Calculated properties

Within AM05, La_{Ca} in ordered Sr0.75Ca0.25Zn in P4/mmm, no. 123 (1 in 4) is found to have a density of electronic states g(E) within roughly 0.4 eV on either side of the Fermi level of 0.629 states/eV per atom. Within r2SCAN, S_{i}^{×} in S2SeTe3Zn6 in Cm, no. 8 (36-atom cell, from the pure elements) is found to have a defect formation energy of 0.81 eV.